[PBEsol on HSE06 geometries] monoclinic ZrO2 (P21/c), Nb on Zr's site next to a vacancy of O, charge -2, spin 1/2, on the O site with 4 Zr at a mean 2.21 Å, about C1 symmetry, nucleus: Zr with 6 O at 2.11 to 2.24 Å, 3.12 Å from the atom with the most spin (remark: not checked against measurements): quadrupole interaction constant eQV_zz/h for zirconium-91 = -43.1 MHz
[DD-r2SCAN] hexagonal La2O3 (P-3m1, No. 164), substitutional fluorine impurity at the oxygen site, O site, CN = 6 (La), d_avg = 2.73 Å, M = 1 μB (q = 0), 0 μB (q = -1), metastable at q = -1 (remark: the host itself traps this carrier about as well): charge-state transition level (-1/0) referenced to the VBM = 5.61 eV, charge-state transition level (-1/0) under the CBM = 0.43 eV
[RPBE on r2SCAN geometries] NbSi2 (P6222, No. 180), substitutional silver impurity at the silicon site (remark: not checked against measurements): solution energy of Ag relative to bulk Ag and bulk Si = 2.14 eV
[harmonic transition-state theory on r2SCAN+rVV10//rev-vdW-DF2] cyclo[C(CH3)(SiI3)CHCHCHCH]* dissociating to (MeCp)* + SiI3* on the silicon-terminated ZrSi2(021) surface (axes c < a < b) (remark: the same calculation in rev-vdW-DF2 missed its lab check on barriers): log10 of the forward rate constant in s⁻¹ at 200 °C = 0.9, log10 of the forward rate constant in s⁻¹ at 300 °C = 3.2, log10 of the forward rate constant in s⁻¹ at 400 °C = 4.9, log10 of the reverse rate constant in s⁻¹ at 300 °C, per site at unit coverages = -9.6, log10 γ at 300 °C, γ = reaction probability per gas-surface collision = -4.5
[HSE] luzonite Ga3AlAs4 (P-43m, No. 215), substitutional iron impurity at the aluminum site, ordered phase of the alloy: nearest-neighbour Fe–As distance, charge state 0 = 2.44 Å, Fe off-site displacement, q = 0 = 0.00 Å, nearest-neighbour Fe–As distance, charge state -1 = 2.46 Å, Fe off-site displacement, q = -1 = 0.00 Å
[rev-vdW-DF2] CH2CCH(ads) → CHCCH(ads) + H(ads) on the Rh(100) surface (remark: this method missed its lab check): reaction barrier measured from the adsorbed reactant = 0.82 eV
[HSE06 ΔSCF] coherently strained Al0.25Ga0.75As on GaAs(001), Al atom (bonded to 1 H at 1.70 Å and 4 As at 2.44 to 2.76 Å; bonded to the added H; 3.9 Å into the Al0.25Ga0.75As from the interface) at interstitial H (charge -1; 4.8 Å into the Al0.25Ga0.75As from the interface) in a stack (remark: atoms' shifts narrowly missed their lab check; one small model of the interface; the alloy is an ordered stand-in; the frozen core made Al's shifts 12% off in test molecules): Al 2p binding energy shift referenced to the average in the interior of defect-free Al0.25Ga0.75As = -0.74 eV
[rev-vdW-DF2] hydroxylated (101) face of α-cristobalite SiO2 with 4.9 OH nm⁻² present as single silanols, band of the B-O stretch of OH bonded to B (mixed with the B-O stretch of O bonded to B and Si; one mode per cell) at the reacting site after the step B-O-H* + Hf(NMe2)4 → B-O-Hf(NMe2)3* + HNMe2 (earlier: BCl3 binds at O-H and loses Cl as HCl, then H2O replaces the grafted group's Cl with OH, releasing HCl (twice)), computational cell 1.6 nm² in area (remark: such values missed their lab check in r2SCAN+rVV10; the product may have lower forms): harm. freq. = 1278 cm^-1